{"formula": "BiAgF5", "sg": "C2/c, no. 15", "xc": "r²SCAN", "density of states within about 0.4 eV of the Fermi level [states/eV per atom]": 0.246}
{"formula": "WTaN", "sg": "P4/nmm, no. 129", "case": "(100) face, film 4.6 angstroms in thickness", "xc": "HSE12s", "remark": "doubtful: it includes the strain energy of another functional's geometry", "surface energy [J/m2]": 3.72}
{"formula": "LiN3", "sg": "R-3m", "case": "(11-20) surface, 4.9 Å film", "xc": "HSE06", "ionization energy [eV]": 6.64}
{"formula": "MgMn2Cl6", "sg": "C2/m", "case": "neutral Cu interstitial, 36-atom cell", "xc": "HSE06", "remark": "not the ground state", "computed widest gap near the Fermi level [eV]": 3.660, "computed gap between filled and empty levels [eV]": 0.450, "net spin moment of the cell [μB]": 39, "largest spin moment on one atom [μB]": 4.601}